{"compound": "In2BiLaO6", "space_group": "#31", "method": "AM05", "remark": "doubtful: it includes the strain energy of another functional's geometry", "excess enthalpy over a mechanical mixture of Pnma LaInO3 and Pnma BiInO3 [meV/atom]": 3.467}